Calculated properties

Task: estimate the transition-state theory with Eckart tunneling on ωB97M-V//ωB97X-D3(BJ) result for the gas-phase proton-transfer reaction BBr₂I + HI → BBrI₂ + HBr (remark: this method missed its lab check on rates).
Answer: log10 of the ratio of reaction rate to collision rate at 100 °C in the high-pressure limit -17.2, log10 of the ratio of reaction rate to collision rate at 200 °C in the high-pressure limit -14.4, log10 of the ratio of reaction rate to collision rate at 300 °C in the high-pressure limit -12.5 and log10 of the ratio of reaction rate to collision rate at 400 °C in the high-pressure limit -11.2

Task: estimate the optB88-vdW//rev-vdW-DF2 result for Si₃H₈* → SiH₃SiH₂SiH₂* + H* on the Si-terminated tetragonal WSi₂(112) surface with 9.6 CO/nm² preadsorbed (slab area 1.24 × 10⁻¹⁴ cm² per cell) (remark: the same calculation in rev-vdW-DF2 missed its lab check on clean surfaces' barriers; the surface itself rearranges; the layer rearranges into a lower form than its reference; the layer has a lower arrangement that the search missed; counts from the reactant's rearranged layer; the top may be too high, as its layer is in a higher form than the reactant's; the search may have missed a lower arrangement of the layer; may include a further rebuilding of the surface; the layer is metastable; only an estimate, as no saddle converged; the top lies below the separated reactants or products).
Answer: activation energy from the adsorbed reactant 1.32 eV

Q: What does optB88-vdW//rev-vdW-DF2 give for the elementary step N₂H₄* → 2 NH₂* over Ir(111) in the presence of 1.9 coadsorbed acac ligands per nm² (1.61 nm² cell, acac: acetylacetonate) (remark: not checked against measurements)?
A: The reaction energy for separately adsorbed reactants and products is -0.97 eV.

Task: estimate the r2SCAN+rVV10//rev-vdW-DF2 result for IrCl(CO)₃* ⟶ Ir(CO)₃* + Cl* on a 7.6 nm⁻² Si-precovered, Si-terminated IrSi(011) surface (b < a < c) (slab area 1.57 × 10⁻¹⁴ cm² per cell) (remark: the same calculation in rev-vdW-DF2 missed its lab check on clean surfaces' barriers; an adsorbed state may be short-lived; it may split as it lands; no saddle, as the path falls straight to the products).
Answer: peak energy of the proposed reaction pathway with respect to the adsorbed reactant 0.01 eV

Q: What does r2SCAN give for Y migration by the vacancy mechanism in RuAl (Pm-3m) (on Ru's site, paired with a vacancy of Ru) (remark: this method missed its lab check; an upper bound)?
A: The extrinsic diffusion activation energy (fixed vacancy concentration) is 1.93 eV.

Q: What does LDA on r2SCAN+rVV10 geometries give for a free-standing (111) film of 6 cation layers cut from polar orthorhombic (Pca21) HfO2 (polar axis c, with 1 × (OH⁻ added on the positive face and H⁺ added on the negative face), doped with 2 Al for Hf and 1 O vacancy per 45 Å² cell, dopants in the middle layers) (remark: not checked against measurements; the doped film is only metastable; sensitive to the arrangement of H; its sign can depend on which middle layer the dopants took)?
A: The ΔE_vac(doped) − ΔE_vac(undoped) with ΔE_vac taken as positive minus negative polar face is 0.14 eV.

Q: What does ωB97X-D3(BJ) give for gaseous Mn(CF3)(CO)5⁻ (doublet, in loosely held pieces, anion of: pentacarbonyl(trifluoromethyl)manganese)?
A: The q_Hirshfeld(Mn) is -0.11 e and the Hirshfeld spin population ρ_spin(Mn) is 0.62.

Q: What does rev-vdW-DF2 give for an ordered monolayer of the carboxylic acid C8H8O2 (R-COOH → RCOO* + H*, R = benzyl, H* on a surface anion) on (1̄11) face of bare monoclinic HfO₂ (coverage 2.29 molecules nm⁻², 1 per surface cell) (remark: this kind of calculation missed its lab check; such tilts were far too large)?
A: The angle between the chain axis and the surface normal is 90 degrees.

Q: What does harmonic transition-state theory on r2SCAN+rVV10//rev-vdW-DF2 give for the reaction Cu(cyclo[CH2CH2CHCHCH2CHCHCH])* → Cu* + cyclo[CH2CH2CHCHCH2CHCHCH]* on Al/Cu-terminated η2-CuAl(001) (axes b < c < a) (remark: the same calculation in rev-vdW-DF2 missed its lab check on barriers; the saddle has no imaginary mode on a rigid slab)?
A: The log10 of the rate constant of the forward reaction in s⁻¹ at 200 °C is 6.8, the log10 of the rate constant of the forward reaction in s⁻¹ at 300 °C is 7.5, the log10 of the rate constant of the forward reaction in s⁻¹ at 400 °C is 8.1 and the 300 °C reverse rate constant per site at unit coverages, log10(k/s⁻¹) is 10.9.

Task: estimate the r2SCAN with half a core hole result for an O atom (neighbours Zn at 1.89 Å (which has 3 O), Zn at 1.99 Å (5 O), Zn at 2.00 Å (4 O), In at 2.23 Å (5 O)) in a-In–Ga–Zn–O with cation ratio In:Ga:Zn = 1:3:6 (undefected host, quenched structure no. 5, broadening width 1 eV, energies corrected to reproduce the experimental peak in ZnO) (remark: such values missed their lab check; a learned potential made the glass).
Answer: O K-edge absorption onset at a cross section of 0.25 Mb 531.66 eV, E_centroid (O K-edge XAS, 528–548 eV) 538.72 eV, position of the 1st of 3 absorption peaks at the O K edge 533.2 eV, O K-edge photoabsorption peak location (no. 2 of 3) 535.5 eV and oxygen K-edge NEXAFS peak position (3rd peak out of 3) 538.4 eV

Q: What does DD-r2SCAN give for the Te_O defect in bixbyite In₂O₃ (Ia3̄) (total magnetic moment 1 μB for q = +5 and 0 μB for q = +4) (remark: one charge is never the lowest (negative U); it has rearranged away from the named sites; an unsure charge correction; from an extrapolated curve; such barriers missed their lab check, and real ones can be far lower)?
A: The classical thermal barrier for electron capture from the 1D configuration-coordinate model, starting charge state +5 is 0.62 eV.

Q: What does transition-state theory on r2SCAN+rVV10 give for a single F adatom on uncoated NiAl(110) (remark: this method missed its lab check on barriers)?
A: The single-path hopping rate in the most favorable direction at 25 °C is 7.5e+10 s⁻¹.

Q: What does harmonic transition-state theory on r2SCAN+rVV10//rev-vdW-DF2 give for the reaction SiCl3CH3* → SiCl2CH3* + Cl* on Si/Ti-terminated C54-TiSi2(131) (axes a < b < c) (remark: the same calculation in rev-vdW-DF2 missed its lab check on barriers)?
A: The log10 of the rate constant of the forward reaction in s⁻¹ at 200 °C is 8.7, the log10 of the rate constant of the forward reaction in s⁻¹ at 300 °C is 9.3, the log10 of the rate constant of the forward reaction in s⁻¹ at 400 °C is 9.8, the 300 °C reverse rate constant per site at unit coverages, log10(k/s⁻¹) is -8.7 and the base-10 logarithm of the reactive sticking coefficient at 300 °C is 0.0.

Task: estimate the RPBE on r2SCAN geometries result for bismuth diffusing by the vacancy mechanism in N1 Ti2 (P4₂/mnm) (Ti-site substitutional–vacancy pair, vacancy also on the Ti site) (remark: not checked against measurements; activation energies built on it missed their lab check).
Answer: energy barrier for migration parallel to [001] 2.91 eV, upper-bound activation energy for migration in three dimensions 3.29 eV and maximum saddle-point energy of the dopant-moving jumps, with the lowest dopant–vacancy pair as zero 2.91 eV

Q: What does r2SCAN give for an In atom (with a share of the trapped electrons; neighbours O at 2.08, 2.10, 2.12 and 2.19 Å; nearest metal In at 3.00 Å; 1.97 Å from the defect) at an O vacancy (charge 0; the missing O was bonded to 3 In and 1 Ga; nearest metals In at 1.6 Å, In at 2.0 Å, Ga at 2.4 Å, In at 2.4 Å and In at 3.7 Å) in indium gallium oxide (amorphous, 1 In per 1 Ga) (remark: such values missed their lab check, which had only other elements; a learned potential made the glass)?
A: The indium-115 quadrupolar coupling C_Q is 190 MHz and the quadrupolar asymmetry is 0.89.

Q: What does r2SCAN give for the Sb_Si defect in Mo1 Si2 (I4/mmm) (remark: not checked against measurements; may not be converged with the cell's size)?
A: The dissolution energy of Sb with elemental bulk Sb and Si as reference states is 2.29 eV.

Task: estimate the r2SCAN+rVV10 result for Y on Mg's site in MgZnSe2 (P-4m2) (an ordered alloy).
Answer: Bader charge of the Y atom in charge state +1 1.95 e

Q: What does r2SCAN on HSE06 geometries give for Hf on Al's site next to interstitial H in theta-Al2O3 (C2/m) (charge +1, spin 1/2, on the Al site with 6 O at a mean 1.93 Å, about Cs symmetry, nucleus: O with 4 Al at 1.79 to 2.00 Å, 2.48 Å from the atom with the most spin, mean of 2 alike) (remark: this charge is never the stable one)?
A: The oxygen-17 quadrupole coupling constant (QCC) is -0.84 MHz and the Voronoi spin population of the atom is 0.010 electrons.

Task: estimate the TASK on r2SCAN geometries result for 4H-SiC (P63mc) with Pb on 2.78% of the Si sites (1.3×10²¹ cm⁻³) (periodic array of neutral dopants, site beside 4 C (hexagonal), at the undoped r2SCAN lattice, site symmetry 3m, no spin-orbit coupling) (remark: the same calculation in HSE06 missed its lab check; another form is close in energy, and other methods may prefer it).
Answer: computed change in the gap between the host-like VBM and CBM on doping -0.042 eV

Q: What does DD-PBE0 on HSE06 geometries give for the Tc_Ti defect in rutile TiO₂ (charge +1, spin 1, about C2 symmetry, nucleus: O with 2 Ti at 1.94 Å and 1 Tc at 2.04 Å, 2.04 Å from the atom with the most spin)?
A: The ¹⁷O Fermi contact term is 1.15 MHz, the ¹⁷O anisotropic hfi parameter (A∥ − a)/2 is -1.75 MHz, the oxygen-17 quadrupole coupling constant (QCC) is -2.58 MHz and the Voronoi spin population of the atom is 0.025 electrons.

Q: What does binary-encounter-Bethe (BEB) theory on G0W0 levels//ωB97X-D3(BJ) give for gaseous Ga(allyl)Me (name: (allyl)(methyl)gallium) (remark: not checked against measurements)?
A: The electron impact energy at maximum σ_ion is 70 eV.

Q: What does HSE06 (relaxed in HSE06) give for a single H substituting for one O in amorphous In–Si oxide of composition In:Si = 5:1 (remark: a learned potential made the glass; not checked against measurements; in r2SCAN it would probably ionise first at some sites)?
A: The SD over sites of the lowest one-hop barrier from H on a metal to a hydroxyl, charge state +1 is 0.49 eV and the SD over sites of the lowest one-hop barrier, H moving among the metal atoms, q = +1 is 0.53 eV.

Q: What does transition-state theory on RPBE//r2SCAN+rVV10 give for the reaction GeCl2(g) + Cl* → GeCl3* (insertion in a surface bond) at a surface Sn atom next to Ge on Cl-passivated Ge(001)-(2×1) (slab model with a 2.56 nm² lateral cell) (remark: not checked against measurements)?
A: The log10(rate/s⁻¹) per free site from the gas at 1 Torr, 300 °C is -6.9, the log10(rate/s⁻¹) per free site from the gas at 1 Torr, 400 °C is -5.7 and the log10(rate/s⁻¹) per free site from the gas at 1 Torr, 500 °C is -4.8.

Task: estimate the HSE06 on r2SCAN+rVV10 geometries result for the antipolar Pbca phase of ZrO₂ with 3.12% of anion sites occupied by N and 1.56% of O sites left vacant for charge compensation (epitaxially matched to polar-phase (111) at 0% in-plane biaxial strain, oriented to minimize its own energy, Zr₃₂O₆₁N₂ cell) (remark: not checked against measurements).
Answer: computed energy band gap (counting any defect levels) 4.58 eV